SCAN+rVV10 gives SrAg₃Al₂ in P6/mmm (remark: doubtful) an electronic density of states near the Fermi level (within about 0.4 eV) of 0.432 states/eV per atom.